Crystal & System & Method & Mean bond length from Fe to HS [Å] & Mean bond length from Fe to water [Å] & Number of hydrogen bonds donated to the outer waters & Number of hydrogen bonds accepted from the outer waters \\
\hline
aqueous species Fe(HS)(H$_{2}$O)$_{5}$²⁺ & octahedral, sextet; ligand, in any protonation state: sulfide & B3LYP-D4/C-PCM with 12 explicit outer waters & 2.330 & 2.101 & 10 & 1 \\